Mg4AgGa5 [#123] by r²SCAN → elastic tensor component C11 97.4 GPa, elastic tensor component C12 35.1 GPa, elastic tensor component C13 42.6 GPa, elastic tensor component C33 112 GPa, elastic tensor component C44 15.4 GPa, elastic tensor component C66 29.9 GPa
Na2PdRh2Se6 [#12] by r²SCAN → hole eff. mass (14° from a) 0.68 m0, m*h,b 2.0 m0, hole mass 14° off the ab-plane normal 3.5 m0
EuGdAgTe3 [#11] by r2SCAN+rVV10 → spontaneous magnetization 0.88 T, Fermi-level spin polarization 100 %
Li2ZnH4 [#62] by r²SCAN → Zn–H nearest-neighbor distance 1.60 Å, Li–H nearest-neighbor distance 1.96 Å